DFT results

With DFT-r2SCAN, we obtain for Ta12FeOsRu2 [Cm] a mean distance from Fe to its 8 nearest neighbours of 2.761 Å and a mean distance from Os to its 8 nearest neighbours of 2.773 Å.